Computed values

r2SCAN+rVV10 gives a neutral Cu interstitial in NbMo3SSe7 (P3m1) (36-atom cell, from the pure elements) a formation energy E_f of 0.34 eV.
HSE06 predicts that a neutral Au monovacancy (8-fold site) in BiAu3Sr4 (I4/mmm, no. 139) (32-atom supercell, referenced to the pure elements) (remark: doubtful: it includes the strain energy of another functional's geometry) has a formation energy E_f of 1.24 eV.
r²SCAN predicts that a neutral S interstitial in La6NSe3S2 (C2/m, no. 12) (36-atom supercell, referenced to the pure elements) has a formation energy E_f of -2.65 eV.
r²SCAN gives a neutral Li interstitial in SrSnF6 (P312) (24-atom cell, from the pure elements) (remark: doubtful) a formation energy E_f of -1.07 eV.